With HSE12s, we obtain for a (0001) film of Rh2Co (about 13 Å thick ({111} on the underlying cubic axes), with Ir for the outermost Rh) (remark: doubtful) an E_vac − EF of 5.53 eV.